Calculations on the reaction HF(g) → F(surface) + 1/2 H2(g) on clean Nb(110) surface after uptake of 6.5 F atoms/nm² (surface unit cell of 0.92 nm²) with r2SCAN+rVV10 (remark: this method missed its lab check) yield an average reaction energy from zero to this coverage of -2.36 eV.
Calculations on the reaction HCl(g) → HCl(surface, split or whole) on pristine hexagonal-phase La2O3(0001) slab after HCl adsorption at 3.3 per nm² (surface unit cell of 1.20 nm²) with HSE06//r2SCAN+rVV10 (remark: not checked against measurements; a rebuilt layer, which a real surface needn't reach) yield an average reaction energy from zero to this coverage of -2.15 eV and an average reaction energy from 1.7 per nm² to this coverage of -2.38 eV.
Calculations on the reaction 1/2 H2(g) → H(surface) on rearranged clean β-Si3N4(0001) + 4.0 H(ads) per nm² (surface unit cell of 1.50 nm²) with RPBE//r2SCAN+rVV10 (remark: not checked against measurements; its edge-sharing tetrahedra may be unusually reactive) yield an average reaction energy from zero to this coverage of -1.24 eV and an average reaction energy from 2.7 per nm² to this coverage of -1.24 eV.
With r2SCAN+rVV10, we obtain for the reaction F(g) → F(surface) on initially unpassivated cubic TaN(100) with fluorine adsorbed to an areal density of 20.8 atoms/nm² (surface unit cell of 0.77 nm²) (remark: not checked against measurements; a rebuilt layer, which a real surface needn't reach; r2SCAN+rVV10's magnetism here may be an artefact; the slab may be too thin; the starting surface has a lower form) an average reaction energy from zero to this coverage of -5.50 eV.
With RPBE//r2SCAN+rVV10, we obtain for the reaction 1/2 H2(g) → H(surface) on initially bare GaAs(110), after adsorbing 1.5 H per nm² (1.35 nm² cell) (remark: r2SCAN+rVV10 missed its lab check on metals) an average reaction energy from zero to this coverage of 0.09 eV.
With r2SCAN+rVV10, we obtain for the reaction 1/2 F2(g) → F(surface) on clean Rh(100) surface after uptake of 7.0 F atoms/nm² (surface unit cell of 1.15 nm²) (remark: this method missed its lab check; its electronic state is in doubt) an average reaction energy from zero to this coverage of -3.11 eV and an average reaction energy from 3.5 per nm² to this coverage of -3.07 eV.
With rev-vdW-DF2//r2SCAN+rVV10, we obtain for the reaction 1/2 O2(g) → O(surface) on clean Ag(111) surface after uptake of 1.2 O atoms/nm² (surface unit cell of 0.86 nm²) (remark: r2SCAN+rVV10 missed its lab check) an average reaction energy from zero to this coverage of -0.51 eV.
With HSE06//r2SCAN+rVV10, we obtain for the reaction O(surface) + H2S(g) → S(surface) + H2O(g) on initially bare tetragonal SrTiO3(001), TiO2-ended, after replacing 5.0 O per nm² by S (surface unit cell of 1.21 nm²) (remark: not checked against measurements; a rebuilt layer, which a real surface needn't reach) an average reaction energy from zero to this coverage of -0.19 eV and an average reaction energy from 2.5 per nm² to this coverage of 0.32 eV.
With rev-vdW-DF2//r2SCAN+rVV10, we obtain for the reaction HF(g) → F(surface) + 1/2 H2(g) on clean Au(100) surface after uptake of 5.9 F atoms/nm² (surface unit cell of 1.34 nm²) (remark: r2SCAN+rVV10 missed its lab check) an average reaction energy from zero to this coverage of 0.84 eV.
Calculations on the reaction 1/2 N2(g) → N(surface) on clean W(110) surface after uptake of 4.7 N atoms/nm² (surface unit cell of 0.85 nm²) with RPBE//r2SCAN+rVV10 (remark: r2SCAN+rVV10 missed its lab check) yield an average reaction energy from zero to this coverage of -1.56 eV and an average reaction energy from 3.5 per nm² to this coverage of -1.26 eV.
Calculations on the reaction O(surface) + F2(g) → 2 F(surface) + 1/2 O2(g) on initially bare α-Al2O3(1-102), after replacing 8.2 O per nm² by 2 F each (1.22 nm² cell) with rev-vdW-DF2//r2SCAN+rVV10 (remark: not checked against measurements; a rebuilt layer, which a real surface needn't reach) yield an average reaction energy from zero to this coverage of -4.99 eV.
With RPBE//r2SCAN+rVV10, we obtain for the reaction 1/2 H2(g) → H(surface) on Si(111), with one H on each top Si atom, after adsorbing 5.2 H per nm² (1.15 nm² cell) (remark: r2SCAN+rVV10 missed its lab check on metals; a rebuilt layer, which a real surface needn't reach) an average reaction energy from 3.5 per nm² to this coverage of 0.01 eV.
With r2SCAN+rVV10, we obtain for the reaction N(surface) + 3/2 F2(g) → 3 F(surface) + 1/2 N2(g) on originally bare ZrN(100) in which 4.8 N per nm² were replaced by 3 F apiece (surface unit cell of 0.84 nm²) (remark: not checked against measurements; a rebuilt layer, which a real surface needn't reach; its electronic state is in doubt) an average reaction energy from zero to this coverage of -11.74 eV.
Calculations on the reaction HCl(g) → Cl(surface) + 1/2 H2(g) on initially bare Ir(100), after adsorbing 10.2 Cl per nm² (1.18 nm² cell) with rev-vdW-DF2//r2SCAN+rVV10 (remark: r2SCAN+rVV10 missed its lab check) yield an average reaction energy from zero to this coverage of -0.84 eV.
Calculations on the reaction S(g) → S(surface) on initially unpassivated 4H-SiC(11-20) with 7.5 nm⁻² adsorbed S (surface unit cell of 1.07 nm²) with r2SCAN+rVV10 (remark: this method missed its lab check on metals) yield an average reaction energy from zero to this coverage of -4.61 eV.
Calculations on the reaction 1/2 Cl2(g) → Cl(surface) on initially bare Co(0001), after adsorbing 9.5 Cl per nm² (0.63 nm² cell) with r2SCAN+rVV10 (remark: this method missed its lab check) yield an average reaction energy from zero to this coverage of -2.29 eV and an average reaction energy from 6.3 per nm² to this coverage of -1.55 eV.
With RPBE//r2SCAN+rVV10, we obtain for the reaction 1/2 O2(g) → O(surface) on Cl-passivated Ge(100)-(2×1), one Cl per dimer atom, with 3.1 O per nm² adsorbed (surface unit cell of 1.28 nm²) (remark: r2SCAN+rVV10 missed its lab check on metals; a rebuilt layer, which a real surface needn't reach) an average reaction energy from zero to this coverage of -1.80 eV and an average reaction energy from 1.6 per nm² to this coverage of -1.74 eV.
Calculations on the reaction I(g) → I(surface) on initially bare Ru(10-10), after adsorbing 2.2 I per nm² (0.92 nm² cell) with RPBE//r2SCAN+rVV10 (remark: r2SCAN+rVV10 missed its lab check; r2SCAN+rVV10's magnetism here may be an artefact) yield an average reaction energy from zero to this coverage of -2.89 eV.
With RPBE//r2SCAN+rVV10, we obtain for the reaction HBr(g) → HBr(surface, split or whole) on HBr-adsorbed bixbyite Y2O3(111) (0.5 HBr/nm², initially bare) (surface unit cell of 1.94 nm²) (remark: not checked against measurements) an average reaction energy from zero to this coverage of -2.78 eV.
Calculations on the reaction HCl(g) → HCl(surface, split or whole) on initially bare α-MoO3(010), after adsorbing 1.5 HCl per nm² (1.29 nm² cell) with r2SCAN+rVV10 (remark: not checked against measurements; the slab may be too thin) yield an average reaction energy from zero to this coverage of -0.23 eV and an average reaction energy from 0.8 per nm² to this coverage of -0.26 eV.
Calculations on the reaction 1/2 I2(g) → I(surface) on initially bare InP(110), after adsorbing 8.2 I per nm² (1.47 nm² cell) with RPBE//r2SCAN+rVV10 (remark: r2SCAN+rVV10 missed its lab check on metals; a rebuilt layer, which a real surface needn't reach) yield an average reaction energy from zero to this coverage of -0.68 eV and an average reaction energy from 5.4 per nm² to this coverage of -0.33 eV.
Calculations on the reaction HF(g) → HF(surface, split or whole) on fluorinated monoclinic-phase HfO2(-111) in a rearranged configuration with surface fluorine, at an adsorbed HF loading of 1.5/nm² (surface unit cell of 1.31 nm²) with rev-vdW-DF2//r2SCAN+rVV10 (remark: not checked against measurements; a rebuilt layer, which a real surface needn't reach) yield an average reaction energy from zero to this coverage of -1.21 eV and an average reaction energy from 0.8 per nm² to this coverage of -1.48 eV.
With RPBE//r2SCAN+rVV10, we obtain for the reaction HCl(g) → Cl(surface) + 1/2 H2(g) on Cl adsorbed on clean GaN(10-10), coverage 12.2 nm⁻² (surface unit cell of 0.99 nm²) (remark: not checked against measurements; a rebuilt layer, which a real surface needn't reach) an average reaction energy from zero to this coverage of -0.08 eV.
With HSE06//r2SCAN+rVV10, we obtain for the reaction O(g) → O(surface) on pristine p(2×2)-reconstructed Si0.5Ge0.5(100) slab with tilted dimers after O adsorption at 0.8 per nm² (surface unit cell of 1.23 nm²) (remark: r2SCAN+rVV10 missed its lab check on metals; a rebuilt layer, which a real surface needn't reach; one random arrangement of the alloy) an average reaction energy from zero to this coverage of -6.37 eV.